a-InGaZnO₄, In atom (with a share of the trapped electrons; neighbours O at 2.10, 2.21, 2.34 and 2.41 Å; nearest metal In at 2.98 Å; 2.09 Å from the defect) at an O vacancy holding one H (charge -1; as H on metal; the missing O was bonded to 2 Ga and 1 Zn; nearest metals In at 2.0 Å, In at 2.1 Å, In at 2.4 Å, Ga at 2.8 Å and Ga at 3.5 Å) | LAK ΔSCF on r2SCAN geometries (remark: not checked against measurements; a learned potential made the glass; it may ionize in a larger cell; metals trap two of the electrons, and in HSE06 such forms are almost never as stable as charge +1; without the cell's charged background, about 0.2 eV higher per unit of positive charge) | XPS chemical shift ΔEb of the In 3d level relative to its mean in the defect-free film -0.88 eV
bixbyite indium oxide in Ia-3, O-site Se, charge +2, atom: In with 4 O at 2.06 to 2.14 Å and 1 Se at 2.45 Å, 2.4 Å from the defect | PBEsol ΔSCF on r2SCAN geometries (remark: such values missed their lab check, which had only other elements) | In 3d core-level shift relative to the same site in the perfect crystal 0.97 eV | In 3d BE shift referenced to the mean over In sites in the pristine host 0.98 eV